First-principles data

Within r2SCAN + transition-state theory, H interstitial in amorphous In-Zn-O (In:Zn = 1:2) (realization no. 3 of the 156-atom cell) (remark: a learned potential made the glass; the activation energy is too high, to judge by measurements) is found to have an activation energy E$_a$ for diffusion of the defect with charge +1 between 100 and 400 °C of 1.11 eV and an Arrhenius pre-exponential of the diffusivity as log10(D$_0$ in cm²/s), q = +1, T = 100–400 °C of -1.7.
Within HISS + transition-state theory with r2SCAN prefactors, a-Ga$_2$O$_3$ with interstitial H (realization no. 5 of the 180-atom cell) (remark: a learned potential made the glass; the activation energy is too high, to judge by measurements) is found to have an activation energy E$_a$ for diffusion of the defect with charge +1 between 100 and 400 °C of 1.33 eV and an Arrhenius pre-exponential of the diffusivity as log10(D$_0$ in cm²/s), q = +1, T = 100–400 °C of -1.6.